Simulation summary

ωB97M-V//ωB97X-D3(BJ) gives gaseous SnCl3Br (name: bromotrichlorotin) a Sn 5s share of the extra electron's orbital in the relaxed anion of 34 %, a Cl 3p share of the extra electron's orbital in the relaxed anion of 29 %, a Br 4p share of the extra electron's orbital in the relaxed anion of 23 %, a Sn 5p share of the extra electron's orbital in the relaxed anion of 10 % and a root-mean-square radius of the extra electron's orbital in the relaxed anion of 2.4 Å.